## bixbyite In2O3, Te substitutional on O (TeO), spin-polarized, total moment 0 μB at charge state +6 and 1 μB at charge state +5, not the lowest-energy structure but a metastable one at charge state +6
DD-r2SCAN results
remark: it has rearranged away from the named sites; a lower state was found; one charge is never the lowest (negative U); an unsure charge correction; one vibration describes it poorly; from an extrapolated curve; such barriers missed their lab check, and real ones can be far lower
ΔE_b for electron capture, q = +6 (classical, from potential energy curves along the configuration coordinate): 0.04 eV
nonradiative electron capture barrier in the Marcus approximation, charge state +6 before capture: 0.00 eV

## amorphous InGaZnO4, O atom (neighbours Ga at 1.89 Å (which has 4 O), Zn at 1.91 Å (3 O), Zn at 2.09 Å (4 O), In at 2.33 Å (4 O); 3.5 Å from the defect) at an O vacancy holding one H (charge -1; as H on metal; the missing O was bonded to 3 In; nearest metals In at 1.7 Å, In at 1.8 Å, In at 2.2 Å, Zn at 3.1 Å and In at 3.2 Å)
HSE06 ΔSCF on r2SCAN geometries results
remark: not checked against measurements; a learned potential made the glass; it may ionize in a larger cell; metals trap two of the electrons, and in HSE06 such forms are almost never as stable as charge +1; without the cell's charged background, about 0.2 eV higher per unit of positive charge
ΔBE(O 1s) relative to the O mean in the defect-free film: 0.26 eV